crystal  space group  case  method  remark  density of states within about 0.2 eV of the Fermi level [states/eV per atom]
anti-ThCr2Si2-type BiLa2O2  -  -  DFT (PBE)  doubtful  0.161
AgCu2Sn  -  (100) film, about 9 Å thick (on the ordered crystal's own axes)  r2SCAN meta-GGA  -  0.289
CoNiSi2  Pmn21  (100) surface, 4.7 Å film  DFT (PBEsol)  -  0.567
tetragonal CuHfZr  I4mm  (100) surface, thickness t = 9.5 Å  r2SCAN+SOC  -  0.865